DFT results

At the r²SCAN level, Hf2Ge (I4/mcm) shows a mean α_L (1000 K) of 8.0 ppm/°C and a mean α_L (1300 K) of 8.1 ppm/°C.
At the r²SCAN level, Zr5Sn3B (P6_3/mcm) shows a mean α_L (1000 K) of 8.5 ppm/°C and a mean α_L (1300 K) of 8.5 ppm/°C.
According to r²SCAN, BaLu2O4 (Pnma) has a mean α_L (1000 K) of 10.4 ppm/°C and a mean α_L (1300 K) of 10.5 ppm/°C.
At the r²SCAN level, ScGe2 (Cmcm) shows a mean α_L (100 K) of 9.4 ppm/°C, a mean α_L (200 K) of 13.1 ppm/°C, a mean α_L (300 K) of 14.1 ppm/°C, a mean α_L (400 K) of 14.5 ppm/°C, a mean α_L (500 K) of 14.8 ppm/°C and a mean α_L (700 K) of 15.0 ppm/°C.
According to r²SCAN, benitoite-type BaSnSi3O9 has a mean α_L (1300 K) of 4.5 ppm/°C.
According to r²SCAN, L21 NdAg2In has a mean α_L (100 K) of 15.9 ppm/°C, a mean α_L (200 K) of 17.7 ppm/°C, a mean α_L (300 K) of 18.1 ppm/°C, a mean α_L (400 K) of 18.2 ppm/°C, a mean α_L (500 K) of 18.3 ppm/°C and a mean α_L (700 K) of 18.4 ppm/°C.
At the r²SCAN level, Ni2Zn3Si (Fd-3m) shows a mean α_L (100 K) of 9.0 ppm/°C, a mean α_L (200 K) of 12.9 ppm/°C, a mean α_L (300 K) of 14.0 ppm/°C, a mean α_L (400 K) of 14.5 ppm/°C, a mean α_L (500 K) of 14.8 ppm/°C and a mean α_L (700 K) of 15.0 ppm/°C.
At the r²SCAN level, Gd5Ru2O12 (C2/m) shows a mean α_L (1000 K) of 8.0 ppm/°C and a mean α_L (1300 K) of 8.1 ppm/°C.
At the r²SCAN+U level, Ni2Mo3O8 (P6_3mc) shows a mean α_L (100 K) of 1.1 ppm/°C, a mean α_L (200 K) of 3.6 ppm/°C, a mean α_L (300 K) of 5.0 ppm/°C, a mean α_L (400 K) of 5.8 ppm/°C, a mean α_L (500 K) of 6.2 ppm/°C and a mean α_L (700 K) of 6.6 ppm/°C.
At the r²SCAN level, Mn3B4 (Immm) shows a mean α_L (1000 K) of 10.0 ppm/°C and a mean α_L (1300 K) of 10.2 ppm/°C.
At the r²SCAN level, thiospinel CuIr2S4 (Fd-3m) shows a mean α_L (1000 K) of 9.1 ppm/°C and a mean α_L (1300 K) of 9.4 ppm/°C.
At the r²SCAN level, α-PbO2 shows a mean α_L (1000 K) of 9.0 ppm/°C and a mean α_L (1300 K) of 9.3 ppm/°C.
According to r²SCAN, cation-ordered wurtzite Zn3WN4 has a mean α_L (1000 K) of 7.2 ppm/°C and a mean α_L (1300 K) of 7.3 ppm/°C.
At the r²SCAN level, Al4TiO8 (C2/m) shows a mean α_L (1300 K) of 7.1 ppm/°C.
According to r²SCAN, CoRu7 (P-6m2) has a mean α_L (1000 K) of 8.0 ppm/°C and a mean α_L (1300 K) of 8.2 ppm/°C.
At the r²SCAN level, YScO3 (Ibca) shows a mean α_L (1000 K) of 9.4 ppm/°C and a mean α_L (1300 K) of 9.5 ppm/°C.
At the r²SCAN+U level, CoCrO4 (Cmcm) shows a mean α_L (100 K) of 4.7 ppm/°C, a mean α_L (200 K) of 8.4 ppm/°C, a mean α_L (300 K) of 9.8 ppm/°C, a mean α_L (400 K) of 10.5 ppm/°C, a mean α_L (500 K) of 10.9 ppm/°C and a mean α_L (700 K) of 11.3 ppm/°C.
At the r²SCAN level, BaGa4O7 (P6_3/m) shows a mean α_L (1000 K) of 8.1 ppm/°C and a mean α_L (1300 K) of 8.2 ppm/°C.
At the r²SCAN level, CrFeP (Pnma) shows a mean α_L (100 K) of 3.5 ppm/°C, a mean α_L (200 K) of 7.5 ppm/°C, a mean α_L (300 K) of 9.0 ppm/°C, a mean α_L (400 K) of 9.7 ppm/°C, a mean α_L (500 K) of 10.0 ppm/°C and a mean α_L (700 K) of 10.4 ppm/°C.
According to r²SCAN, YNiIn2 (Cmcm) has a mean α_L (1000 K) of 14.0 ppm/°C.
According to r²SCAN, orthorhombic ZnGeN2 (Pna2_1) has a mean α_L (100 K) of 1.4 ppm/°C, a mean α_L (200 K) of 3.4 ppm/°C, a mean α_L (300 K) of 4.8 ppm/°C, a mean α_L (400 K) of 5.6 ppm/°C, a mean α_L (500 K) of 6.1 ppm/°C and a mean α_L (700 K) of 6.6 ppm/°C.
According to r²SCAN, cubic Y2O3 (Ia-3) has a mean α_L (100 K) of 2.0 ppm/°C, a mean α_L (200 K) of 5.1 ppm/°C, a mean α_L (300 K) of 6.5 ppm/°C, a mean α_L (400 K) of 7.2 ppm/°C, a mean α_L (500 K) of 7.5 ppm/°C and a mean α_L (700 K) of 7.9 ppm/°C. As measured, Y2O3 (Ia-3) has a linear thermal expansion coefficient of 8 10⁻⁶/K.
At the r²SCAN level, LiNbO3-type ZnSnO3 (R3c) shows a mean α_L (100 K) of 3.2 ppm/°C, a mean α_L (200 K) of 5.8 ppm/°C, a mean α_L (300 K) of 7.3 ppm/°C, a mean α_L (400 K) of 8.1 ppm/°C, a mean α_L (500 K) of 8.5 ppm/°C and a mean α_L (700 K) of 8.9 ppm/°C.
According to r²SCAN, TiPtSi (Pnma) has a mean α_L (1000 K) of 9.4 ppm/°C and a mean α_L (1300 K) of 9.5 ppm/°C.
According to r²SCAN, Zr2Al4C5 (R-3m) has a mean α_L (1000 K) of 8.1 ppm/°C and a mean α_L (1300 K) of 8.2 ppm/°C.
According to r²SCAN, ordered In0.125Ga0.875As (F-43m) has a mean α_L (1000 K) of 7.2 ppm/°C and a mean α_L (1300 K) of 7.2 ppm/°C.
According to r²SCAN, D03 Ta3W has a mean α_L (1000 K) of 6.6 ppm/°C and a mean α_L (1300 K) of 6.7 ppm/°C.
At the r²SCAN level, Mg2B24C (P-4n2) shows a mean α_L (1000 K) of 8.1 ppm/°C and a mean α_L (1300 K) of 8.4 ppm/°C.
According to r²SCAN, Ni3Si (Pm-3m) has a mean α_L (100 K) of 5.7 ppm/°C, a mean α_L (200 K) of 9.8 ppm/°C, a mean α_L (300 K) of 11.1 ppm/°C, a mean α_L (400 K) of 11.7 ppm/°C, a mean α_L (500 K) of 11.9 ppm/°C and a mean α_L (700 K) of 12.2 ppm/°C. Experimentally, it has a linear thermal expansion coefficient of 9 10⁻⁶/K (300 K).
According to r²SCAN, α-WB has a mean α_L (1000 K) of 6.9 ppm/°C and a mean α_L (1300 K) of 7.0 ppm/°C.
According to r²SCAN, Sr2Ti2As2OF2 (I4/mmm) has a mean α_L (1000 K) of 11.8 ppm/°C and a mean α_L (1300 K) of 11.9 ppm/°C.
At the r²SCAN+U level, orthorhombic YCoO3 shows a mean α_L (1000 K) of 8.6 ppm/°C and a mean α_L (1300 K) of 8.7 ppm/°C.